Simulation summary

DD-r2SCANH run on Ga4AlP3As2 in R3m finished: calculated smallest direct gap = 2.167 eV
hybrid DFT (HSE06) run on cubic NaSrZnBi in F-43m, in the unit cell of NaSrHgBi finished: calculated smallest direct gap = 0.415 eV
hybrid DFT (HSE06) run on cubic perovskite rubidium magnesium trichloride finished: calculated smallest direct gap = 6.029 eV
DD-RSH-CAM run on BeTe in P42/mnm finished: calculated smallest direct gap = 3.155 eV [measured: BeTe (F-43m): smallest direct gap 4.2 eV]
DFT (PBEsol) run on monoclinic CsNa2TlCl4 in P2/m finished: calculated smallest direct gap = 3.773 eV
r2SCAN0 run on triclinic BeCu2SnSeS3 in P1, pressurized to 20 GPa finished: calculated smallest direct gap = 3.069 eV
mBEEF run on orthorhombic RbNa2H3 in Immm, +1.5% uniaxial deformation along [001], cell otherwise fixed finished: calculated smallest direct gap = 4.048 eV
HISS run on chalcopyrite cadmium germanium diphosphide finished: calculated smallest direct gap = 2.254 eV [measured: band gap 1.72 eV (chalcopyrite)]
evGW0@r2SCAN run on cubic Rb2NaScCl6 in Fm-3m, in the unit cell of Rb2NaAlCl6 finished: calculated smallest direct gap = 8.114 eV, median energy of the optical transitions = 14.61 eV
DSH run on monoclinic In2Hf2O7 in C2/m, in the unit cell of Sc2Hf2O7 finished: calculated smallest direct gap = 5.810 eV
hybrid DFT (HSE06) run on trigonal LuScN2 in P3m1 finished: calculated smallest direct gap = 1.720 eV
WC run on In3Al2PAs4 in R3m finished: calculated smallest direct gap = 0.532 eV
vdW-DF-cx run on tetragonal LiPbP in P4/nmm finished: calculated smallest direct gap = 0.435 eV
AK13 run on rhombohedral Ga3AlPAs3 in R3m, (11-20) in-plane biaxial strain of +2.4%, no out-of-plane cell relaxation finished: calculated smallest direct gap = 1.382 eV
HSE06+D3(BJ) run on CdI2-type silicon(IV) sulfide finished: calculated smallest direct gap = 2.876 eV
r2SCAN+D3(BJ) run on POFCl2 in P21/c, at 2 GPa finished: calculated smallest direct gap = 6.016 eV